With HSE06 on r2SCAN+rVV10 geometries, we obtain for zinc blende GaN with B on 12.5% of the cation sites (stress-free, one quasi-random Ga42B6N48 cell) (remark: not checked against measurements) an energy relative to the wurtzite-type (B4) structure of 5.1 meV per formula unit.
With PBEsol, we obtain for GaN in the flat-layer P6_3/mmc-type hexagonal structure (planarity imposed), 41.7% of cation sites occupied by Er (0 GPa, Ga28Er20N48 quasirandom supercell, single configuration) (remark: not checked against measurements) an energy relative to the wurtzite-type (B4) structure of 165.7 meV per formula unit.
Calculations on ZnO in the flat-layer P6_3/mmc-type hexagonal structure (planarity imposed), 75% of cation sites occupied by Mg (0 GPa, Mg36Zn12O48 quasirandom supercell, single configuration) with PBEsol (remark: not checked against measurements) yield an energy relative to the wurtzite-type (B4) structure of -39.7 meV per formula unit.
With LDA, we obtain for rock salt AlN with Mg on 16.7% of the cation sites and V on 8.33% of the cation sites (stress-free, one quasi-random Al36Mg8V4N48 cell) (remark: the same calculation in r2SCAN+rVV10 missed its lab check) an energy relative to the wurtzite-type (B4) structure of 96.8 meV per formula unit.
With r2SCAN+rVV10, we obtain for zinc blende GaN with Sc on 41.7% of the cation sites (stress-free, one quasi-random Ga28Sc20N48 cell) (remark: not checked against measurements) an energy relative to the wurtzite-type (B4) structure of 30.1 meV per formula unit.
Calculations on layered hexagonal (held flat) AlN with Zn on 4.17% of the cation sites and Ti on 4.17% of the cation sites (stress-free, one quasi-random Al44Zn2Ti2N48 cell) with r2SCAN+rVV10 (remark: not checked against measurements) yield an energy relative to the wurtzite-type (B4) structure of 199.6 meV per formula unit.
Calculations on zinc blende Al0.75Sc0.25N with Ge on 12.5% of the cation sites and compensating vacancies on 4.17% of the cation sites (stress-free, one quasi-random Al28Sc12Ge6N48 cell) with r2SCAN (remark: not checked against measurements) yield an energy relative to the wurtzite-type (B4) structure of 90.2 meV per formula unit.
Calculations on ZB ZnO containing 4.17% cadmium (cation basis) (0 GPa, Zn46Cd2O48 quasirandom supercell, single configuration) with r2SCAN (remark: not checked against measurements) yield an energy relative to the wurtzite-type (B4) structure of 18.1 meV per formula unit.
Calculations on cubic rocksalt (B1) Ga0.75Sc0.25N with 16.7% yttrium substitution on the cation sublattice (0 GPa, Ga28Sc12Y8N48 quasirandom supercell, single configuration) with r2SCAN (remark: the same calculation in r2SCAN+rVV10 missed its lab check) yield an energy relative to the wurtzite-type (B4) structure of 330.2 meV per formula unit.
Calculations on ZB GaN containing 41.7% lutetium (cation basis) (0 GPa, Ga28Lu20N48 quasirandom supercell, single configuration) with HSE06 on r2SCAN+rVV10 geometries (remark: not checked against measurements) yield an energy relative to the wurtzite-type (B4) structure of 80.3 meV per formula unit.
With r2SCAN, we obtain for cubic rocksalt (B1) AlN with 6.25% boron substitution on the cation sublattice (0 GPa, Al45B3N48 quasirandom supercell, single configuration) (remark: the same calculation in r2SCAN+rVV10 missed its lab check) an energy relative to the wurtzite-type (B4) structure of 392.9 meV per formula unit.
Calculations on magnesium and silicon co-doped GaN, hexagonal BN-like polymorph with planarity enforced, 4.17% and 4.17% of cation sites respectively (0 GPa, Ga44Mg2Si2N48 quasirandom supercell, single configuration) with PBEsol (remark: not checked against measurements) yield an energy relative to the wurtzite-type (B4) structure of 450.0 meV per formula unit.